First-principles data

crystal & symmetry & case & method & remark & result \\
\hline
PdNiSn$_{4}$ & R-3m, #166 & - & DFT-PBEsol & - & density of states within about 0.2 eV of the Fermi energy 0.395 states/eV per atom; Voigt–Reuss–Hill shear modulus 28.83 GPa; Young's modulus E in the Hill approximation 78.47 GPa; C$_{11}$ 129.7 GPa; C$_{12}$ 75.48 GPa; C$_{13}$ 76.65 GPa \\
VFeCoGa & F-43m, #216 & (001) plane strained biaxially by +1.6%, remaining dimensions unchanged & PBEsol+SOC & - & density of states within about 0.2 eV of the Fermi energy 0.811 states/eV per atom; maximum local spin moment 0.574 μB; largest absolute orbital contribution to an atom's magnetic moment 0.011 μB \\
Ga$_{2}$Al$_{2}$AsSb$_{3}$ & P3m1, #156 & biaxial ε$_{∥}$ = +2%, (11-20) plane & r2SCAN+SOC & - & density of states within about 0.2 eV of the Fermi energy 0.019 states/eV per atom; E(ε) − E(0) 8.315 meV/atom; mean biaxial stress (tension positive) 2.361 GPa \\
Ta$_{3}$Rh$_{5}$ & Amm2, #38 & lattice fixed to that of Mo$_{3}$Rh$_{5}$ & DFT-r2SCAN & doubtful: the average over energy may be far from the value at the Fermi level itself, and can even change the other way & density of states within about 0.2 eV of the Fermi energy 0.730 states/eV per atom \\
ScZrSi$_{2}$Bi$_{2}$ & P4mm, #99 & - & DFT-r2SCAN & - & density of states within about 0.2 eV of the Fermi energy 0.422 states/eV per atom \\
La$_{2}$CdCuSi$_{2}$ & P-6m2, #187 & - & DFT (LDA) & - & density of states within about 0.2 eV of the Fermi energy 0.818 states/eV per atom \\
Ir$_{2}$CuGa & Fm-3m, #225 & lattice fixed to that of Ir$_{2}$CuAl & DFT-r2SCAN & - & density of states within about 0.2 eV of the Fermi energy 0.900 states/eV per atom; ⟨v$_{F}$⟩ 4.096 10⁵ m/s \\
LiCaRuGa$_{3}$ & R3m, #160 & biaxial ε$_{∥}$ = +0.75%, (0001) plane & DFT-HSE06 & - & density of states within about 0.2 eV of the Fermi energy 0.469 states/eV per atom; E(ε) − E(0) 0.924 meV/atom; mean biaxial stress (tension positive) 1.049 GPa \\
FeCoAl2 & Fm-3m & at 15 GPa & DFT-HSE06 & - & density of states within about 0.2 eV of the Fermi energy 0.239 states/eV per atom; ⟨v$_{F}$⟩ 8.142 10⁵ m/s \\
Zn2Ge & Fm-3m & - & MS-B86bl & - & density of states within about 0.2 eV of the Fermi energy 0.212 states/eV per atom; ⟨v$_{F}$⟩ 10.56 10⁵ m/s \\
LaAgNiZn & R3m, #160 & lattice fixed to that of LaRhNiZn & DFT-PBEsol & - & density of states within about 0.2 eV of the Fermi energy 0.600 states/eV per atom; ⟨v$_{F}$⟩ 4.314 10⁵ m/s; direction-averaged Drude plasma frequency 4.597 eV; bare in-plane plasma frequency ω$_{p}$,ab 5.173 eV; Drude plasma frequency for light polarized along c 3.144 eV; ρ × λ (directional average) 12.53 10⁻¹⁶ Ω m² \\
FeCu$_{2}$Sn$_{4}$ & I4/mmm, #139 & - & DFT (LDA) & - & density of states within about 0.2 eV of the Fermi energy 0.486 states/eV per atom \\
InBSb$_{2}$ & P-4m2, #115 & under uniaxial strain of +2% in the [100] direction, other dimensions fixed & HSE12s & - & density of states within about 0.2 eV of the Fermi energy 0.037 states/eV per atom; E(ε) − E(0) 3.565 meV/atom; applied uniaxial stress (σ > 0 for tension) 2.213 GPa \\
Sc$_{2}$HfPd & P4/mmm, #123 & lattice fixed to that of Sc$_{2}$HfCu & MS2 & - & density of states within about 0.2 eV of the Fermi energy 1.152 states/eV per atom; ⟨v$_{F}$⟩ 2.676 10⁵ m/s \\
Zr$_{2}$Ir$_{3}$Al$_{2}$ & R-3m, #166 & - & vdW-DF-C09 & - & density of states within about 0.2 eV of the Fermi energy 0.267 states/eV per atom \\
TiCuPtAl & F-43m, #216 & - & SCAN & - & density of states within about 0.2 eV of the Fermi energy 0.356 states/eV per atom; ⟨v$_{F}$⟩ 2.670 10⁵ m/s \\
MnAg$_{2}$ & P4/nmm, #129 & lattice fixed to that of TiAg$_{2}$ & optB88-vdW & - & density of states within about 0.2 eV of the Fermi energy 0.448 states/eV per atom; spin polarization ratio near the Fermi energy -10.51 %; maximum local spin moment 3.374 μB \\
Ti$_{2}$VSi$_{3}$ & Amm2, #38 & - & DFT-HSE06 & - & density of states within about 0.2 eV of the Fermi energy 0.327 states/eV per atom; Voigt–Reuss–Hill shear modulus 97.53 GPa; Young's modulus E in the Hill approximation 243.8 GPa; Poisson's ratio (Voigt–Reuss–Hill average) 0.250; polycrystalline longitudinal elastic wave velocity v$_{l}$ 7.941 km s⁻¹; shear sound speed (polycrystalline) 4.585 km s⁻¹ \\
TaWGe$_{2}$ & Pm, #6 & - & DFT (LDA) & - & density of states within about 0.2 eV of the Fermi energy 0.521 states/eV per atom; ⟨v$_{F}$⟩ 5.020 10⁵ m/s \\
ScZrNi$_{4}$Ga$_{2}$ & P-6m2, #187 & lattice fixed to that of LaZrNi$_{4}$Ga$_{2}$ & DFT (LDA) & - & density of states within about 0.2 eV of the Fermi energy 0.692 states/eV per atom \\
PbGe & Pmma & - & optB88-vdW & - & density of states within about 0.2 eV of the Fermi energy 0.311 states/eV per atom; ⟨v$_{F}$⟩ 7.151 10⁵ m/s \\
W$_{2}$RuPt & Cmmm, #65 & - & optB88-vdW & - & density of states within about 0.2 eV of the Fermi energy 0.605 states/eV per atom; ⟨v$_{F}$⟩ 5.211 10⁵ m/s \\
IrPd$_{2}$Zn & I4/mmm, #139 & - & DFT-r2SCAN & - & density of states within about 0.2 eV of the Fermi energy 1.111 states/eV per atom; ⟨v$_{F}$⟩ 2.232 10⁵ m/s; direction-averaged Drude plasma frequency 3.939 eV; bare in-plane plasma frequency ω$_{p}$,ab 4.424 eV; Drude plasma frequency for light polarized along c 2.720 eV; ρ × λ (directional average) 9.816 10⁻¹⁶ Ω m² \\
Sc$_{2}$PdAg & P4/mmm, #123 & - & r2SCAN+SOC & - & density of states within about 0.2 eV of the Fermi energy 0.743 states/eV per atom; ⟨v$_{F}$⟩ 5.027 10⁵ m/s \\
Si$_{3}$C & P-3m1, #164 & uniaxial strain ε = +3% along [11-20] & DFT (LDA) & - & density of states within about 0.2 eV of the Fermi energy 0.197 states/eV per atom; E(ε) − E(0) 5.233 meV/atom; applied uniaxial stress (σ > 0 for tension) 4.223 GPa \\
ZrTiC & Pmmn, #59 & - & DFT (LDA) & - & density of states within about 0.2 eV of the Fermi energy 0.710 states/eV per atom \\
In$_{2}$B$_{2}$AsSb$_{3}$ & P-4m2, #115 & - & DFT (LDA) & - & density of states within about 0.2 eV of the Fermi energy 0.114 states/eV per atom \\
Y3ZnAl3Si2 & P-62m & - & DFT (LDA) & - & density of states within about 0.2 eV of the Fermi energy 0.410 states/eV per atom \\
TaPdGeSi & Pmn2$_{1}$, #31 & - & DFT-PBEsol & - & density of states within about 0.2 eV of the Fermi energy 0.525 states/eV per atom; Voigt–Reuss–Hill shear modulus 49.20 GPa; Young's modulus E in the Hill approximation 134.1 GPa; Poisson's ratio (Voigt–Reuss–Hill average) 0.362; polycrystalline longitudinal elastic wave velocity v$_{l}$ 4.722 km s⁻¹; shear sound speed (polycrystalline) 2.193 km s⁻¹ \\
1T-titanium(IV) selenide & P-3m1, #164 & uniaxial strain ε = +1.2% along [11-20] & HSE06+D3(BJ) & - & density of states within about 0.2 eV of the Fermi energy 0.091 states/eV per atom \\
La$_{2}$PdZnAs$_{2}$O$_{2}$ & P-4m2, #115 & under uniaxial strain of +1.6% in the [100] direction, other dimensions fixed & DFT-HSE06 & - & density of states within about 0.2 eV of the Fermi energy 0.346 states/eV per atom; E(ε) − E(0) 2.274 meV/atom; applied uniaxial stress (σ > 0 for tension) 2.363 GPa \\
ZrHfN$_{2}$ & Pmmn, #59 & lattice fixed to that of ZrTiN$_{2}$ & LDA (VWN) & - & density of states within about 0.2 eV of the Fermi energy 0.285 states/eV per atom \\